Calculated properties

At the r²SCAN+rVV10 level, a shorted capacitor of wurtzite Zn0.67Mg0.33O (0001) between Si-ended NiSi2(111) electrodes (8 cation planes thick, ordered alloy with zigzag chains of the rarer cation, fluorite-type NiSi2 strained to fit the film, abrupt single-domain model) (remark: not checked against measurements; carriers spilled into the film in r2SCAN+rVV10, so barriers and fields reflect a pinned band edge, not the interface) shows an out-of-plane zero-field polarization of the structure in the film's middle (counted from the layered hexagonal structure) of 82.4 μC/cm² and an electric displacement field in the film's middle of 82.4 μC/cm². According to r²SCAN+rVV10, (0001)-oriented wurtzite Al₀.₇₅Y₀.₂₅N between short-circuited tantalum-terminated TaC(111) electrodes (8 cation layers, ordered alloy whose minority cations form zigzag chains, rocksalt TaC pseudomorphic to the film, single ferroelectric domain, abrupt junctions) (remark: not checked against measurements; the electrode is strained by up to 6.2%) has an out-of-plane zero-field polarization of the structure in the film's middle (counted from the layered hexagonal structure) of 115.3 μC/cm², an electric displacement field in the film's middle of 116.1 μC/cm² and an out-of-plane strain in the film's middle (relative to the bulk at the same in-plane lattice) of -0.1 %. At the r²SCAN+rVV10 level, FE Hf₀.₅Zr₀.₅O₂(111) (Pca2_1) between (111)-oriented rhodium plates with no voltage across them (6 cation planes thick, ordered alloy, fcc Rh strained to fit the film, abrupt single-domain model, polarization counted from cubic fluorite, with 1/2 O removed and 1/2 N added for each outermost cation at its top interface, polarized away from the top interface) (remark: not checked against measurements) shows an out-of-plane zero-field polarization of the structure in the film's middle (counted from cubic fluorite) of 34.5 μC/cm², an electric displacement field in the film's middle of 35.6 μC/cm², an out-of-plane strain in the film's middle (relative to the bulk at the same in-plane lattice) of -0.1 % and a mean out-of-plane polar cation-anion offset in the bulk of 0.17 Å. According to r²SCAN+rVV10, a shorted capacitor of polar (Pca21) Hf0.5Zr0.5O2 (001) between Mo(110) electrodes (8 cation planes thick, ordered alloy, bcc Mo strained to fit the film, abrupt single-domain model, polarization counted from cubic fluorite, with Zn in place of all the outermost cations and 1 O removed for each outermost cation at its top interface, polarized away from the top interface) (remark: not checked against measurements) has an out-of-plane zero-field polarization of the structure in the film's middle (counted from cubic fluorite) of 47.0 μC/cm², an electric displacement field in the film's middle of 44.3 μC/cm², an out-of-plane strain in the film's middle (relative to the bulk at the same in-plane lattice) of 0.2 % and a mean out-of-plane polar cation-anion offset in the bulk of 0.29 Å. According to r²SCAN+rVV10, an orthorhombic (Pca2_1) HfO₂(111) ferroelectric capacitor with Co(0001) electrodes at zero bias (film thickness: 6 cation planes, electrodes: hcp Co strained to the film, interfaces: abrupt, single domain, P reference: cubic fluorite) (remark: not checked against measurements; an electrode reconstructed) has an out-of-plane zero-field polarization of the structure in the film's middle (counted from cubic fluorite) of 33.4 μC/cm², an electric displacement field in the film's middle of 33.8 μC/cm² and an out-of-plane strain in the film's middle (relative to the bulk at the same in-plane lattice) of -0.1 %. At the r²SCAN+rVV10 level, a w-AlN(0001) capacitor (Pt(111) electrodes, shorted, V = 0) (8 cation planes thick, fcc Pt strained to fit the film, single domain, with 1/3 O added for each outermost cation at its top interface, polarized toward the top interface) (remark: not checked against measurements; an electrode reconstructed; an interface reacted) shows an out-of-plane zero-field polarization of the structure in the film's middle (counted from the layered hexagonal structure) of 131.4 μC/cm², an electric displacement field in the film's middle of 128.3 μC/cm² and an out-of-plane strain in the film's middle (relative to the bulk at the same in-plane lattice) of -0.3 %. At the r²SCAN+rVV10 level, a shorted capacitor of tetragonal (P4mm) PbZr0.5Ti0.5O3 (001) between Al(001) electrodes (16 cation planes thick, ending in (Zr,Ti)O2 below and PbO above, ordered alloy, fcc Al strained to fit the film, abrupt single-domain model, polarized away from the top interface) (remark: not checked against measurements) shows an out-of-plane zero-field polarization of the structure in the film's middle of 81.0 μC/cm², an electric displacement field in the film's middle of 80.0 μC/cm², an out-of-plane strain in the film's middle (relative to the bulk at the same in-plane lattice) of -0.3 % and a mean out-of-plane polar cation-anion offset in the bulk of 0.42 Å. According to r²SCAN+rVV10, (0001)-oriented wurtzite ZnO between short-circuited oxygen-terminated IrO₂(101) electrodes (8 cation planes thick, rutile IrO2 strained to fit the film, abrupt single-domain model) (remark: not checked against measurements; a band edge is near the Fermi level in r2SCAN+rVV10, so carriers may spill into the film) has an out-of-plane zero-field polarization of the structure in the film's middle (counted from the layered hexagonal structure) of 82.4 μC/cm².